Calculations on the (001) surface of clinopyroxene MgGeO3 (space group C2/c) (10.3 Å film) with PBE+D3(BJ) yield an ionization potential of 6.73 eV.

In experiments on PbTe (Fm-3m), the ionisation energy is 5 eV (sum of gap and electron affinity). Calculations on the (001) facet of rock-salt lead telluride (12.9 Å film) with HSE06 hybrid DFT yield an ionization potential of 4.84 eV.